Calculations on Hf3Cu4SiGe (P-6) with HSE06 hybrid DFT yield a calculated E_gap of 0.00 eV.